First-principles data

MgScPt (Pnma), (001) facet, 8.3 Å film
functional: HISS
remark: doubtful: it includes the strain energy of another functional's geometry
surface energy per unit area: 1.31 J m-2

CaCo₄Sn₆ (I4̄2m), (001) facet, 13.9 Å film
functional: DFT-HSE06
remark: doubtful: it includes the strain energy of another functional's geometry
surface energy per unit area: 1.21 J m-2

B₄PAsSb₂ (R3m), (112̄0) facet, 3.5 Å film
functional: vdW-DF2
remark: doubtful: it includes the strain energy of another functional's geometry
surface energy per unit area: 0.58 J m-2

PdTl₂ (I4/mcm), (101) facet, 10.9 Å film
functional: HSEsol+SOC
remark: doubtful: it includes the strain energy of another functional's geometry
surface energy per unit area: 0.65 J m-2